DFT results

With r2SCAN, we obtain for monoclinic ordered Ga0.25Sc0.25In0.5N (space group Cm) (-1% biaxial strain in the (100) plane) a calculated band gap of 1.6 eV.
Calculations on delafossite AgGaO2 (space group R-3m) (-1% uniaxial strain along [0001]) with PET-MAD-S 1.6 (machine-learned potential) yield a strain-induced change in total energy of 1.480 meV atom⁻¹ and a uniaxial stress (+ tensile, − compressive) of -3.909 GPa.
Calculations on rhombohedral ordered In0.2Ga0.6Al0.2Sb (space group R3m) (+2% biaxial strain in the (0001) plane, other dimensions held) with r2SCAN yield a strain-induced change in total energy of 8.972 meV atom⁻¹ and an average in-plane stress (σxx + σyy)/2 (tensile > 0) of 2.257 GPa.
With WC, we obtain for orthorhombic SrSnO3 (space group Imma) (+1.5% shear strain between [010] and [100]) a calculated band gap of 1.8 eV. Experimentally, unstrained SrSnO3 (Pnma) has a band gap of 4.16 eV.
Calculations on hexagonal Nb4B2SnS (space group P-6m2) with PBEsol yield a calculated band gap of 0.0 eV.
Calculations on orthorhombic AlB4N3P2 (space group Imm2) with GFN1-xTB (tight binding) yield a lowest zone-center optical phonon frequency (negative if imaginary) of 150.0 1/cm.
With LDA, we obtain for rhombohedral Bi2ScAlO6 (space group R3) a formation energy from the elements of -2.4 eV/atom.
Calculations on cubic IrRhCdGa (space group F-43m) with PET-OMAD-S (machine-learned potential) yield a formation energy from the elements of -0.2 eV/atom.
With vdW-DF-cx, we obtain for Rb2NaMgF6 (space group Fm-3m) a polycrystalline longitudinal sound velocity of 4.388 km/s, a S-wave velocity of the polycrystalline material of 2.498 km/s and a Debye characteristic temperature from elastic data of 329.3 K.
Calculations on orthorhombic CuSnO3 (space group Pmma) with rVV10 yield a N(E) within ~0.4 eV of EF of 0.433 states/eV per atom, a spin polarization around the Fermi energy of -61.42 % and a largest local spin magnetic moment μ_spin of 0.608 μ_B.
Calculations on tetragonal Hf3Rh2Cu (space group P4/mmm) with LDA (VWN) yield a N(E) within ~0.4 eV of EF of 0.776 states/eV per atom.
Calculations on tetragonal NaHg2GaS4 (space group I-42m) with BLYP (remark: without LO-TO splitting) yield a highest phonon wavenumber at q = 0 (without LO–TO splitting) of 307 1/cm.
Calculations on rhombohedral LaPd2Au (space group R-3m) with BEEF-vdW yield a formation energy from the elements of -0.7 eV/atom.
Calculations on hexagonal Al5C3N (space group P63mc) (+1% uniaxial strain along [11-20]) with r2SCAN yield a lowest zone-center optical phonon frequency (negative if imaginary) of 84.63 1/cm, a direction-averaged optical dielectric constant of 6.499 and an isotropically averaged refractive index n(λ → ∞) of 2.549.
Calculations on CaSc2Ru (space group P4/mmm) with PBEsol yield a mean atomic volume of 23 Å³/atom.
With PBEsol, we obtain for monoclinic GaAlSe3 (space group Cc) (on the lattice of GaAlS3) a maximum zone-centre phonon frequency ω_max of the modelled cell of 426.8 1/cm.